DFT results

formula, system, theory, remark, stable charge state q for EF anywhere in the Si₀.₅Ge₀.₅ band gap [e]
regular Si-Si bond with added NH near the interface of SiO2 on Si0.5Ge0.5(001) strained to Si, 1.6 Å into the Si0.5Ge0.5 from interface 1, DFT-r2SCAN, one site in one model; shallow levels aren't counted; a lower structure may be missing, 0.00